Simulation summary

Formula	Symmetry	System	Functional	Remark	Result
hexagonal Ti5Si3	P63/mcm, #193	O_i, most stable site, O next to 6 Ti, O taken from O2 gas	PBEsol on rescaled r2SCAN geometries	not checked against measurements	E_sol (no ZPE) -5.70 eV; solution energy including r2SCAN zero-point energy -5.68 eV
organosilicate glass (SiCOH) with one methyl group to each Si (modelled as Si22C22O33H66)	-	one H2O molecule, at one cell's lowest site, centred 2.04 Å from the nearest atom of the undisturbed glass, closest contact H to O 1.90 Å	PBE0-D3(BJ) on r2SCAN+rVV10 geometries	not checked against measurements; the glass is a bond-switching model	solution energy E_sol (gas-phase reference, negative = bound) -0.50 eV